First-principles data

Q: What does BEEF-vdW give for Ag$_{7}$Al$_{3}$ [C2/m, #12] (+2.25% shear strain between [001] and [010]) (remark: doubtful)?
A: The N(E) within ~0.2 eV of E$_{F}$ is 0.243 states/eV per atom.

Task: estimate the HSE06 result for BeCd2SeTe2 [Imm2] (on the lattice of BeZn2SeTe2).
Answer: calculated E$_{g}$ 2.07 eV

Task: estimate the rev-vdW-DF2 result for HfTe$_{2}$ [P6$_{3}$mc, #186] (+0.8% biaxial strain in the (0001) plane).
Answer: N(E) within ~0.2 eV of E$_{F}$ 0.288 states/eV per atom, energy difference ΔE with respect to the unstrained lattice 0.820 meV atom⁻¹ and mean in-plane stress (negative in compression) 0.572 GPa

Q: What does rev-vdW-DF2 give for AlBrCl<sub>2</sub> [C2/m]?
A: The average volume per atom is 29.7 Å³ per atom.

Task: estimate the r2SCAN result for δ-Al$_{3}$Ni$_{2}$ [P$\bar{3}$m1, #164] (+4.5% shear strain between [1-100] and [11-20]).
Answer: N(E) within ~0.2 eV of E$_{F}$ 0.241 states/eV per atom, energy difference ΔE with respect to the unstrained lattice 7.666 meV atom⁻¹ and shear stress σ$_{s}$ 4.077 GPa

Q: What does MS2 give for MgSc$_{2}$Ir [P4/mmm, #123] (+1% biaxial strain in the (110) plane)?
A: The N(E) within ~0.2 eV of E$_{F}$ is 0.560 states/eV per atom and the ⟨v$_{F}$⟩ is 4.226 10⁵ m/s.

Task: estimate the LC-ωPBE+SOC result for Sr$_{2}$AuP [R3m, #160] (remark: without LO-TO splitting).
Answer: ω$_{max}$(Γ) 234 cm^-1

Task: estimate the BEEF-vdW result for CoVAl [I4mm, #107].
Answer: formation enthalpy -0.32 eV atom⁻¹